DFT results

Crystal, Case, Method, Remark, "Cleavage work within the CuAl₂ film or substrate, leaving its interfacial layer attached [J m-2]"
coincidence interface of Al-terminated θ-CuAl2(001) with TiN(001), "lattices matched 1:4 by surface cells, in-plane rotation 0°, TiN lattice strained to fit by 0.3% and 0.3%", RPBE, not checked against measurements; an idealized interface, 2.00
coincidence interface of Al-terminated θ-CuAl2(001) with N-terminated WC-type TaN(0001), "lattices matched 3:15 by surface cells, in-plane rotation 15°, TaN lattice strained to fit by 0.1% and -3.7%", PBEsol, "not checked against measurements; an idealized interface; the partner is strained, as a thick film wouldn't be; a lower structure may exist", 2.59